{"compound": "amorphous-phase InGaZnO₄", "system": "O atom (bonded to 2 In, 1 Ga and 1 Zn; 3.99 Å from the defect) at interstitial H (charge +1; as a hydroxyl; nearest metals In at 2.5 Å, In at 2.7 Å, In at 2.7 Å, Ga at 2.7 Å and Ga at 2.8 Å)", "method": "r2SCAN", "remark": "such values missed their lab check; a learned potential made the glass", "quadrupole coupling C_Q of ¹⁷O [MHz]": -2.59, "field-gradient asymmetry η": 0.88}